{"compound": "Os", "space_group": "P6_3/mmc", "system": "beryllium diffusion by exchange with a vacancy, substituting for Os, as a complex with a vacant Os site", "method": "optB86b-vdW on r²SCAN geometries", "remark": "not checked against measurements", "migration barrier (in all three dimensions) [eV]": 2.30, "top of the highest hop in which the guest moves (above the lowest guest-vacancy pair) [eV]": 0.47, "solute-vacancy binding energy (positive if they attract) [eV]": 0.26}
{"compound": "MoSi2", "space_group": "I4/mmm", "system": "beryllium diffusing interstitially", "method": "r²SCAN", "remark": "not checked against measurements", "migration barrier (within the (001) plane) [eV]": 3.13, "migration barrier (in all three dimensions) [eV]": 3.15}